DFT results

When SiI3CH3* → CH3* + SiI3* on the Si-terminated HfSi(210) surface (b < c < a) is calculated with harmonic transition-state theory on r2SCAN+rVV10//rev-vdW-DF2 (remark: the same calculation in rev-vdW-DF2 missed its lab check on barriers; an adsorbate has partly split; it probably has a faster way to split; only an estimate, as no saddle converged), the log10 of the forward rate constant in s⁻¹ at 200 °C is 4.1, the log10 of the forward rate constant in s⁻¹ at 300 °C is 5.7, the log10 of the forward rate constant in s⁻¹ at 400 °C is 6.9 and the log10 of the reverse rate constant in s⁻¹ at 300 °C, per site at unit coverages is 7.9.
We ran harmonic transition-state theory on optB88-vdW//rev-vdW-DF2 on *HCN → *CH + *N on NiAl(100) (Al-terminated) (remark: the same calculation in rev-vdW-DF2 missed its lab check on barriers) and found that its log10 of the forward rate constant in s⁻¹ at 200 °C is -0.4, its log10 of the forward rate constant in s⁻¹ at 300 °C is 2.0, its log10 of the forward rate constant in s⁻¹ at 400 °C is 3.7, its log10 of the reverse rate constant in s⁻¹ at 300 °C, per site at unit coverages is -5.9 and its common logarithm of the reaction probability per molecule striking the surface from the gas at 300 °C is 0.0.
When the formation of 2 carbon adatoms from surface-bound C2 on the rhodium (100) face is calculated with harmonic transition-state theory on optB88-vdW//rev-vdW-DF2 (remark: the same calculation in rev-vdW-DF2 missed its lab check on barriers), the log10 of the forward rate constant in s⁻¹ at 200 °C is 3.0, the log10 of the forward rate constant in s⁻¹ at 300 °C is 4.6, the log10 of the forward rate constant in s⁻¹ at 400 °C is 5.8 and the log10 of the reverse rate constant in s⁻¹ at 300 °C, per site at unit coverages is -9.8.
When SiCl2CH2CHCH2* dissociation to SiClCH2CHCH2* + Cl* on the CoSi2(110) surface exposing both Co and Si is calculated with harmonic transition-state theory on RPBE//rev-vdW-DF2, the log10 of the forward rate constant in s⁻¹ at 200 °C is 11.1, the log10 of the forward rate constant in s⁻¹ at 300 °C is 11.4 and the log10 of the forward rate constant in s⁻¹ at 400 °C is 11.6.
When the reaction Al(CH3CH(CH2)CH3)I* → Al(CH3CH(CH2)CH3)* + I* on Al/Cu-terminated θ-CuAl2(101) is calculated with harmonic transition-state theory on r2SCAN+rVV10//rev-vdW-DF2 (remark: the same calculation in rev-vdW-DF2 missed its lab check on barriers), the log10 of the forward rate constant in s⁻¹ at 200 °C is 10.5, the log10 of the forward rate constant in s⁻¹ at 300 °C is 10.8, the log10 of the forward rate constant in s⁻¹ at 400 °C is 11.1 and the log10 of the reverse rate constant in s⁻¹ at 300 °C, per site at unit coverages is 8.6.
We ran harmonic transition-state theory on optB88-vdW//rev-vdW-DF2 on the reaction CH3CH2I* → CH3CHI* + H* on Ir(111) precovered with 7.8 CO per nm² (1.03 nm² cell) (remark: the same calculation in rev-vdW-DF2 missed its lab check on clean surfaces' barriers; the layer rearranges into a higher form than its reference, and a lower one may exist; the barrier may be too high, as the path starts above the reactants' lowest state) and found that its log10 of the forward rate constant in s⁻¹ at 200 °C is -4.1, its log10 of the forward rate constant in s⁻¹ at 300 °C is -1.2 and its log10 of the forward rate constant in s⁻¹ at 400 °C is 0.8.
We ran harmonic transition-state theory on r2SCAN+rVV10//rev-vdW-DF2 on the reaction Ru(cymene)(chd)* → Ru(cyclo[CH2CHCHCHCHCH])(cymene)* + H* on Ru(10-15) precovered with 5.9 O per nm² (1.69 nm² cell, chd: 1,3-cyclohexadiene, cymene: p-cymene) (remark: the same calculation in rev-vdW-DF2 missed its lab check on clean surfaces' barriers; the layer rearranges into a higher form than its reference, and a lower one may exist; an adsorbate's ring lies on the surface, and has nearly left its metal; an adsorbed state may be short-lived; it may split as it lands; the barrier may be far too high, as the path may not begin at the reactant's lowest pose; the search may have missed a lower arrangement of the layer; may be too fast, as any rise to the separated fragments isn't counted) and found that its log10 of the forward rate constant in s⁻¹ at 200 °C is 5.9, its log10 of the forward rate constant in s⁻¹ at 300 °C is 7.3 and its log10 of the forward rate constant in s⁻¹ at 400 °C is 8.2.
When CH3CH(CH3)OH(a) → CH3CH(CH3)O(a) + H(a) on the Mo(110) surface with a preadsorbed fluorine density of 10.7 atoms/nm² (1.12 nm² surface supercell) is calculated with harmonic transition-state theory on optB88-vdW//rev-vdW-DF2 (remark: the same calculation in rev-vdW-DF2 missed its lab check on clean surfaces' barriers; the layer has a lower arrangement that the search missed; the barrier may be too high, as the path starts above the reactants' lowest state; may be too fast, as any rise to the separated fragments isn't counted), the log10 of the forward rate constant in s⁻¹ at 200 °C is 5.3, the log10 of the forward rate constant in s⁻¹ at 300 °C is 6.6 and the log10 of the forward rate constant in s⁻¹ at 400 °C is 7.6.
When the reaction ZrCpCl3* + SiI3* → ZrCpCl2* + SiClI3* on Si-terminated ZrSi2(021) (axes c < a < b) is calculated with harmonic transition-state theory on r2SCAN+rVV10//rev-vdW-DF2 (remark: the same calculation in rev-vdW-DF2 missed its lab check on barriers; the saddle has no imaginary mode on a rigid slab; close to its periodic image, so may depend on the cell's size; a lower path, on which other bonds change too, may exist), the log₁₀(k1/s⁻¹), forward step, per site with θ = 1 for each adsorbed reactant, T = 200 °C is -0.2, the log₁₀(k1/s⁻¹), forward step, per site with θ = 1 for each adsorbed reactant, T = 300 °C is 1.9, the log₁₀(k1/s⁻¹), forward step, per site with θ = 1 for each adsorbed reactant, T = 400 °C is 3.3 and the log10 of the reverse rate constant in s⁻¹ at 300 °C, per site at unit coverages is 8.1.
We ran harmonic transition-state theory on r2SCAN+rVV10//rev-vdW-DF2 on the decomposition of SiClI2* into SiClI* and I* over Ni/Si-terminated NiSi(010) (lattice constants ordered b < a < c) (remark: the same calculation in rev-vdW-DF2 missed its lab check on barriers; the barrier may be too low, as DFT didn't follow the whole path) and found that its log10 of the forward rate constant in s⁻¹ at 200 °C is 10.4, its log10 of the forward rate constant in s⁻¹ at 300 °C is 10.8, its log10 of the forward rate constant in s⁻¹ at 400 °C is 11.0 and its log10 of the reverse rate constant in s⁻¹ at 300 °C, per site at unit coverages is 1.3.
We ran harmonic transition-state theory on r2SCAN+rVV10//rev-vdW-DF2 on Mo(NH2)(PF3)4* dissociation to Mo(NH)(PF3)4* and H* on the Mo/N termination of β-Mo2N(001) (remark: the same calculation in rev-vdW-DF2 missed its lab check on barriers) and found that its log10 of the forward rate constant in s⁻¹ at 200 °C is 2.6, its log10 of the forward rate constant in s⁻¹ at 300 °C is 4.5 and its log10 of the forward rate constant in s⁻¹ at 400 °C is 5.8.
We ran harmonic transition-state theory on optB88-vdW//rev-vdW-DF2 on the reaction Cu(dmap)* → Cu(CH3N(CH3)CH2C(CH3)O)* + H* on Al/Cu-terminated η2-CuAl(001) (axes b < c < a) (dmap: 1-dimethylamino-2-propoxide) (remark: the same calculation in rev-vdW-DF2 missed its lab check on barriers; the barrier may be too low, as DFT didn't follow the whole path) and found that its log10 of the forward rate constant in s⁻¹ at 200 °C is -0.3, its log10 of the forward rate constant in s⁻¹ at 300 °C is 2.1, its log10 of the forward rate constant in s⁻¹ at 400 °C is 3.8 and its log10 of the reverse rate constant in s⁻¹ at 300 °C, per site at unit coverages is 3.9.
We ran harmonic transition-state theory on r2SCAN+rVV10//rev-vdW-DF2 on the decomposition of the PF adsorbate to F and P adatoms on silicon-terminated Mo5Si3(110) (remark: the same calculation in rev-vdW-DF2 missed its lab check on barriers) and found that its log10 of the forward rate constant in s⁻¹ at 200 °C is 9.9, its log10 of the forward rate constant in s⁻¹ at 300 °C is 10.3, its log10 of the forward rate constant in s⁻¹ at 400 °C is 10.6 and its log10 of the reverse rate constant in s⁻¹ at 300 °C, per site at unit coverages is -0.3.
When the reaction Al(N(CH3)2)(C2H5)2* → Al(N(CH3)2)(C2H5)* + C2H5* on Al-terminated D023-ZrAl3(110) is calculated with harmonic transition-state theory on r2SCAN+rVV10//rev-vdW-DF2 (remark: the same calculation in rev-vdW-DF2 missed its lab check on barriers), the log10 of the forward rate constant in s⁻¹ at 200 °C is 11.0, the log10 of the forward rate constant in s⁻¹ at 300 °C is 11.5, the log10 of the forward rate constant in s⁻¹ at 400 °C is 11.8, the log10 of the reverse rate constant in s⁻¹ at 300 °C, per site at unit coverages is 9.5 and the common logarithm of the reaction probability per molecule striking the surface from the gas at 300 °C is 0.0.
We ran harmonic transition-state theory on optB88-vdW//rev-vdW-DF2 on the reaction IrCl(CO)3* → Ir(CO)3* + Cl* on Si-terminated IrSi(011) (axes b < a < c) precovered with 3.8 N(CH3)2 per nm² (1.57 nm² surface supercell) (remark: the same calculation in rev-vdW-DF2 missed its lab check on clean surfaces' barriers; it may split as it lands; may be too fast, as any rise to the separated fragments isn't counted) and found that its log10 of the forward rate constant in s⁻¹ at 200 °C is 11.4, its log10 of the forward rate constant in s⁻¹ at 300 °C is 11.5 and its log10 of the forward rate constant in s⁻¹ at 400 °C is 11.6.
When MoO* → Mo* + O* bond scission on Si-terminated Mo3Si (110) pre-covered with 14.8 Si nm⁻² (1.35 nm² surface supercell) is calculated with harmonic transition-state theory on r2SCAN+rVV10//rev-vdW-DF2 (remark: the same calculation in rev-vdW-DF2 missed its lab check on clean surfaces' barriers; the surface itself rearranges; an adsorbed state may be short-lived; the layer has a lower arrangement that the search missed; the barrier may be too high, as the path starts above the reactants' lowest state; the saddle has no imaginary mode on a rigid slab; a lower path, on which other bonds change too, may exist), the log10 of the forward rate constant in s⁻¹ at 200 °C is 5.7, the log10 of the forward rate constant in s⁻¹ at 300 °C is 6.9 and the log10 of the forward rate constant in s⁻¹ at 400 °C is 7.8.
We ran harmonic transition-state theory on optB88-vdW//rev-vdW-DF2 on the dissociation of adsorbed AlI3 into adsorbed AlI2 and I on the Cl-covered, Al-terminated Al3Ta(110) surface (8.6 Cl nm⁻²) (1.4 nm² surface supercell) (remark: the same calculation in rev-vdW-DF2 missed its lab check on clean surfaces' barriers; the surface itself rearranges; the layer rearranges into a lower form than its reference; the layer has a lower arrangement that the search missed; counts from the reactant's rearranged layer; may include a further rebuilding of the surface; may be too fast, as any rise to the separated fragments isn't counted) and found that its log10 of the forward rate constant in s⁻¹ at 200 °C is -1.2, its log10 of the forward rate constant in s⁻¹ at 300 °C is 1.2 and its log10 of the forward rate constant in s⁻¹ at 400 °C is 2.8.
When SiH2I2* → SiHI2* + H* on the Si-terminated tetragonal MoSi2(112) surface with 2.4 (CH3)3CN/nm² preadsorbed (1.65 nm² surface supercell) is calculated with harmonic transition-state theory on rev-vdW-DF2 (remark: this method missed its lab check on clean surfaces' barriers; the barrier may be too low, as DFT didn't follow the whole path), the log10 of the forward rate constant in s⁻¹ at 200 °C is 8.2, the log10 of the forward rate constant in s⁻¹ at 300 °C is 9.1, the log10 of the forward rate constant in s⁻¹ at 400 °C is 9.7, the log10 of the reverse rate constant in s⁻¹ at 300 °C, per site at unit coverages is 0.7 and the log10 of the reactive sticking probability at 300 °C, assuming no blocking by the layer is -4.4.
We ran harmonic transition-state theory on r2SCAN+rVV10//rev-vdW-DF2 on the dissociation of adsorbed Ti(CH3)Cl3 into adsorbed Ti(CH2)Cl3 and H on the Si-terminated C54-TiSi2(111) surface precovered with 8.8 CH3/nm² (1.36 nm² surface supercell) (remark: the same calculation in rev-vdW-DF2 missed its lab check on clean surfaces' barriers; the surface itself rearranges; an adsorbed state may be short-lived; it may split as it lands; the layer rearranges into a higher form than its reference, and a lower one may exist; may include a further rebuilding of the surface; may be too fast, as any rise to the separated fragments isn't counted) and found that its log10 of the forward rate constant in s⁻¹ at 200 °C is -10.4, its log10 of the forward rate constant in s⁻¹ at 300 °C is -6.8 and its log10 of the forward rate constant in s⁻¹ at 400 °C is -4.2.
We ran harmonic transition-state theory on optB88-vdW//rev-vdW-DF2 on the reaction CH3OH* → CH2OH* + H* on Hf/N-terminated HfN(100) (remark: the same calculation in rev-vdW-DF2 missed its lab check on barriers) and found that its log10 of the forward rate constant in s⁻¹ at 200 °C is -2.5, its log10 of the forward rate constant in s⁻¹ at 300 °C is 0.0, its log10 of the forward rate constant in s⁻¹ at 400 °C is 1.7, its log10 of the reverse rate constant in s⁻¹ at 300 °C, per site at unit coverages is -4.2 and its common logarithm of the reaction probability per molecule striking the surface from the gas at 300 °C is -8.2.
When the reaction AlH3(N(CH3)3)* → AlH2(N(CH3)3)* + H* on Al-terminated RuAl(100) precovered with 2.5 (EtCp) per nm² (1.61 nm² surface supercell) is calculated with harmonic transition-state theory on RPBE//rev-vdW-DF2 (remark: the layer rearranges into a higher form than its reference, and a lower one may exist; the search may have missed a lower arrangement of the layer; may be too fast, as any rise to the separated fragments isn't counted; the reactant is unbound in this method, so this means little), the log10 of the forward rate constant in s⁻¹ at 200 °C is 1.4, the log10 of the forward rate constant in s⁻¹ at 300 °C is 3.6 and the log10 of the forward rate constant in s⁻¹ at 400 °C is 5.1.
When Si3H8* + Br* → SiH3SiH2SiH2* + HBr* at the Si-terminated (10-12) facet of NbSi2 with 6.5 Br per nm² already preadsorbed (1.53 nm² surface supercell) is calculated with harmonic transition-state theory on r2SCAN+rVV10//rev-vdW-DF2 (remark: the same calculation in rev-vdW-DF2 missed its lab check on clean surfaces' barriers; the surface itself rearranges; an adsorbed state may be short-lived; the layer rearranges into a higher form than its reference, and a lower one may exist; only an estimate, as no saddle converged), the log₁₀(k1/s⁻¹), forward step, per site with θ = 1 for each adsorbed reactant, T = 200 °C is -11.4, the log₁₀(k1/s⁻¹), forward step, per site with θ = 1 for each adsorbed reactant, T = 300 °C is -7.4, the log₁₀(k1/s⁻¹), forward step, per site with θ = 1 for each adsorbed reactant, T = 400 °C is -4.6 and the log10 of the reverse rate constant in s⁻¹ at 300 °C, per site at unit coverages is -2.8.
We ran harmonic transition-state theory on rev-vdW-DF2 on cod dissociation from adsorbed Pt(CH3)2(cod) on Pt(111) (cod: 1,5-cyclooctadiene) (remark: this method missed its lab check on barriers; it probably has a faster way to split; no saddle, and the path may rise further) and found that its log10 of the forward rate constant in s⁻¹ at 200 °C is 10.9, its log10 of the forward rate constant in s⁻¹ at 300 °C is 11.5, its log10 of the forward rate constant in s⁻¹ at 400 °C is 12.0, its log10 of the reverse rate constant in s⁻¹ at 300 °C, per site at unit coverages is 5.1 and its common logarithm of the reaction probability per molecule striking the surface from the gas at 300 °C is 0.0.